Within SOGGA, monoclinic Ca<sub>3</sub>Au<sub>4</sub>Ge<sub>2</sub> [C2/m] is found to have a density of states within about 0.2 eV of the Fermi energy of 0.451 states/eV per atom. MgBrAt [C2/m] was studied in DFT (LDA), where its average volume per atom equals 31 Å3/atom. Within DFT-PBEsol, triclinic ordered In<sub>0.5</sub>Ga<sub>0.5</sub>Se [P-1] is found to have a ΔH<sub>f</sub> of -0.5 eV per atom. A neutral hydrogen self-interstitial (H<sub>i</sub>) in cubic Fr<sub>2</sub>PdH<sub>6</sub> [Fm-3m] (36-atom cell) was studied in HISS (remark: doubtful: differences from other cells or methods may come from unequal k-meshes, smearings or other settings), where its highest spin moment of any atom equals 0.893 μ_B. tetragonal Cs<sub>2</sub>NiH<sub>4</sub> [I4/mmm] was studied in DFT-PBEsol, where its K<sub>0</sub> equals 13 GPa. Au substituting for Ti in B11 TiAg [P4/nmm] (1 in 16) was studied in DFT (LDA) (remark: doubtful: it includes the strain energy of another functional's geometry), where its ΔE<sub>sub</sub> equals 0.2 eV. Within r2SCAN+D3(BJ), a 2D form of trigonal SbTeCl [P3m1] (3 layers) (remark: doubtful) is found to have an E<sub>vac</sub> − E<sub>F</sub> of 6.9 eV. monoclinic RbTlIn<sub>2</sub>ICl<sub>3</sub> [Pm] was studied in DFT-PBEsol, where its mean clamped-ion dielectric constant equals 4.469 and its static refractive index n(0) averaged over directions equals 2.114. tetragonal Rh<sub>2</sub>Pd [I4/mmm] was studied in DFT-HSE06, where its computed VBM–CBM gap equals 0.0 eV. A neutral Ni vacancy (site 2 of 2) in LiNiSO4F [P-1] (32-atom cell) was studied in r2SCAN-L, where its total spin magnetic moment of the cell equals 4 μ_B and its highest spin moment of any atom equals 1.910 μ_B. Within DFT-PBEsol, Pb substituting for Ga (next to 4 Ga and 8 Ni) in Ni5Ga3 [Cmmm] (1 in 12) is found to have a density of states within about 0.4 eV of the Fermi energy of 0.498 states/eV per atom. The (100) facet of tetragonal Cs<sub>2</sub>AsF<sub>5</sub> [I4mm] (6.6 Å film) was studied in DFT-r2SCAN, where its ionization potential equals 6.4 eV. Within DFT-PBEsol, a neutral gallium vacancy (V<sub>Ga</sub>) (site 2 of 3) in orthorhombic Ga<sub>5</sub>AlN<sub>6</sub> [C222] (24-atom cell) is found to have an average outward relaxation of the first-neighbor shell around the defect of 0.285 angstrom and a max. displacement of host atoms of 0.292 angstrom. cubic Ti<sub>4</sub>Mn<sub>4</sub>VFe<sub>3</sub>Al<sub>4</sub> [P-43m] was studied in MS2 (remark: doubtful: it includes the strain energy of another functional's geometry), where its ΔH<sub>f</sub> equals -0.3 eV per atom. A tin-for-silicon substitution (Sn<sub>Si</sub>) (site 1 of 4) in tetragonal Ge<sub>5</sub>Si<sub>7</sub> [P-4m2] (1 in 28) was studied in GFN1-xTB (tight binding), where its computed largest eigenvalue gap in the neighborhood of the Fermi level equals 0.239 eV and its computed E<sub>gap</sub> (HOMO-LUMO) equals 0.239 eV. A tin-for-aluminum substitution (Sn<sub>Al</sub>) in hexagonal Sr<sub>3</sub>NiAl<sub>3</sub>Ge<sub>2</sub> [P-62m] (16.7% Sn) was studied in HISS, where its density of states within about 0.4 eV of the Fermi energy equals 0.246 states/eV per atom.